DFT results

Compound & Case & Theory & Remark & Reaction threshold energy from thermochemistry at 0 K [eV] \\
\hline
the gas-phase ion-pair formation e⁻ + Ga(allyl)2 → Ga(allyl)⁺ + allyl⁻ + e⁻ & - & r2SCAN-D4//ωB97X-D3(BJ) & not checked against measurements & 7.47 \\
gas-phase dissociative ionization e⁻ + PhCOOH → C7H5O2⁺ (SMILES [O]C(=O)c1ccccc1) (rearranged) + H + 2 e⁻ & parent molecule: benzoic acid & B2GP-PLYP-D3(BJ)//ωB97X-D3(BJ) & this method's mean absolute error is over its lab check's limit & 11.93 \\
gas-phase ion-pair formation e⁻ + n-C5H12 → CH3CH2CH2CH2CH2⁺ (rearranged) + H⁻ + e⁻ & parent molecule: pentane & r2SCAN-D4//ωB97X-D3(BJ) & not checked against measurements & 10.35 \\
NH$_{2}$⁻ + Al(NH$_{2}$)$_{2}$ fragmentation channel in DEA to gaseous Al(NH$_{2}$)$_{3}$ & - & PBE0-D3(BJ)//ωB97X-D3(BJ) & not checked against measurements & 3.84 \\